[DFT-r2SCAN] triclinic Ag3Al7 (No. 2): CIELAB lightness L* = 91, CIELAB a* = 0.00, color parameter b* = 1, chroma in the CIE L*a*b* colour space = 1
[DFT-r2SCAN] tetragonal Ca2Rh3PtGe4 (No. 115): CIELAB lightness L* = 79, CIELAB a* = 6, color parameter b* = 9, chroma in the CIE L*a*b* colour space = 11